Calculated properties

| Crystal | Space group | Theory | Remark | Mean electron effective mass [electron masses] |
|---|---|---|---|---|
| KBiTi₂O₆ | P4/mmm | DFT (PBEsol) | doubtful | 0.69 |